Simulation summary

α-cristobalite SiO2(101) with 4.9 single silanols per nm², reaction Y-O-H* + HfCl4 → Y-O-HfCl3* + HCl (next cycle's ligand exchange; following O-H* + YCp3 → O-Y(C5H5)2* + CpH and then O-Y(C5H5)2* + H2O → O-Y(C5H5)(OH)* + CpH and then O-Y(C5H5)(OH)* + H2O → O-Y(OH)2* + CpH; the grafted Y is bonded to three O and one OH of the surface), 1.63 nm² cell by HSE06-D3(BJ)//r²SCAN+rVV10 (remark: not checked against measurements; a surface group had already gained or lost an atom, unlike in the equation; the starting fragment isn't quite the equation's) → adsorption energy before reaction (negative if bound) -2.66 eV, energy of reaction between isolated reactants and isolated products -0.71 eV, reaction energy for the lowest-energy site found, between separated reactants and separated products -0.81 eV, ΔE_rxn from the separated reactants to the adsorbed products, prior to desorption -1.34 eV, desorption energy E_des (gaseous product) 0.63 eV
(2×1)-reconstructed Si(100) surface with each dimer atom capped by a single H, etch step (*Si)2(*SiH)SiH + HCl(g) → (*Si)2SiHCl + *SiH2 (HCl breaking the Si-Si dimer bond; biaxially strained by +2%), cell area 1.23 nm² by HSE06-D3(BJ)//r²SCAN+rVV10 with a ωB97M-V cluster correction (remark: not checked against measurements) → reactant adsorption energy (negative if bound) -0.14 eV, product energy relative to the separated reactants -1.06 eV
(2×1)-reconstructed Ge(100) surface with each dimer atom capped by a single H, etch step (*Ge)2(*GeH)GeF + H2O(g) → (*Ge)2GeF(OH) + *GeH2 (H2O breaking the Ge-Ge dimer bond), cell area 1.28 nm² by rev-vdW-DF2//r²SCAN+rVV10 (remark: not checked against measurements) → reactant adsorption energy (negative if bound) -0.34 eV, product energy relative to the separated reactants -0.19 eV
H/Si₀.₅Ge₀.₅(100)-(2×1) with 1 H on every dimer atom, reaction Si-H* + SiH2Cl2 → Si-SiH2Cl* + HCl (ligand exchange on a hydrogen-ended surface), 1.22 nm² supercell by rev-vdW-DF2//r²SCAN+rVV10 (remark: not checked against measurements; one random arrangement of the alloy) → adsorption energy before reaction (negative if bound) -0.27 eV, energy of reaction between isolated reactants and isolated products 0.57 eV, ΔE_rxn from the separated reactants to the adsorbed products, prior to desorption 0.41 eV, desorption energy E_des (gaseous product) 0.16 eV
amorphous HfO₂ with 6.7 OH groups per square nanometer, reaction O-H* + AlEt3 → O-AlEt2* + C2H6 (first ligand exchange), 1.19 nm² supercell by RPBE//r²SCAN+rVV10 (remark: not checked against measurements; one patch of a glass that a learned potential made) → adsorption energy before reaction (negative if bound) -0.26 eV, energy of reaction between isolated reactants and isolated products -2.17 eV, reaction energy for the lowest-energy site found, between separated reactants and separated products -2.36 eV, ΔE_rxn from the separated reactants to the adsorbed products, prior to desorption -2.01 eV, desorption energy E_des (gaseous product) -0.16 eV